Computed values

With HSE06 (relaxed in HSE06), we obtain for oxygen interstitial (O_i) in a-InGaZnO4 quenched at a rate of 270 K/ps (at a site where it rests at charge 0 as a peroxide ion, with O bonded to Ga at 2.05 Å, and O bonded to Zn at 1.98 Å, In at 2.28 Å, In at 2.29 Å) (remark: a learned potential made the glass; not checked against measurements, and a related check on crystals missed; one site in one model; includes a lasting rearrangement of the glass) a (0/-2) defect level above the top of the valence band of 1.31 eV.

Calculations on the dissociation step *C2H5 → *CH3 + *CH2 on the (0001) facet of Ru with rev-vdW-DF2 (remark: not checked against measurements) yield a ΔE_rxn (species adsorbed separately) of -0.36 eV.

Calculations on h-BN-like AlN with 4.17% B substitution on the cation sublattice, layers constrained to be planar (on a wurtzite-phase (0001) template at -1% epitaxial strain, single quasirandom Al46B2N48 supercell) with DFT-r2SCAN (remark: not checked against measurements) yield a total energy relative to the wurtzite-structure film of 499.2 meV per formula unit.

Calculations on Heusler AlZrNi2 with DFT-HSE06 (remark: not checked against measurements; the lattice has imaginary phonons at 295 K in one or more functionals; this method has a lower state, which isn't used) yield a spin-summed Fermi surface area of 30.7 Å⁻², an average Fermi velocity of 4.92 ×10⁵ m/s and a density of states at the Fermi level of 0.594 states/(eV atom).

Calculations on V_O + S near the interface of a-Al2O3 on a-InGa3Zn2O8 (within non-crystalline InGa3Zn2O8, 0.3 Å from interface no. 1) with DFT-HSE06 (remark: one site in one model) yield a net spin polarization N↑ − N↓ in charge state +2 of 0.00 Bohr magnetons, a nearest-neighbor distance of the S atom, to O, charge state +2 of 1.721 Å and a net atomic charge on the S atom from IAO population analysis, charge state +2 of 0.09 e.

With DFT-r2SCAN, we obtain for the La interstitial defect in hydrogenated a-C with 36 at.% H (q = 0, mean over supercells) (remark: the glass is a bond-switching model) a Bader charge on the lanthanum (La) atom before migration of 1.71 e, a total spin moment at the initial state (IS) of the hop of 1 Bohr magnetons, a NN distance of La (initial state, IS, of the migration path) of 2.31 Å and an elastic strain energy of the glass network at the start of migration of 1.97 eV.

With PBEsol ΔSCF on r²SCAN+rVV10 geometries, we obtain for a surface Zr atom (bonded to 6 O and H, and to N of the adsorbate; 1.3 Å below the adsorbate-free surface's top heavy atom) beside the adsorbed product of the step SiMe3(NMe2) → SiMe3* + NMe2* on clean monoclinic ZrO2(-111) surface (adsorbate coverage of 0.75 per nm²) (remark: its lab check passed, but had no case like this; its calibration, in a metal, may not carry over; the product may have lower forms; less sure for a transition metal in a compound) a Zr 3d5/2 BE (vs. E_vac of the adsorbate-free surface, one-point calibration to experiment) of 186.27 eV.

Calculations on MoCl5 adsorbed on a full inhibitor layer of butanethiol (bound by BuSH → C4H9S* + ½ H2; 6.1 per nm²), less one molecule per cell, on bare (111) face of copper (1.48 nm² surface unit cell) with r²SCAN+rVV10 (remark: not checked against measurements; it binds more strongly between the inhibitors; the adsorbed precursor is ionized, so this holds only at about one per cell) yield a molecular ΔE_ads (negative for binding) of -1.76 eV.